Calculated properties

Formula; Symmetry; Functional; Result
LiLuI2Br2; #13; r2SCAN+rVV10; average volume per atom 32.6 Å3/atom
CoBO3; #167; DFT-PBE; magnetic moment per atom 0.00 μB/atom